With PBE, we obtain for intermetallic TaNbCo₄ (F-43m) a N(E) within ~0.4 eV of E_F of 1.456 states/eV per atom.
Calculations on Y substituting for Ba in BaMg2Zn2Si3 (P-4m2) (1 in 4) with PBEsol yield a N(E) within ~0.4 eV of E_F of 0.210 states/eV per atom.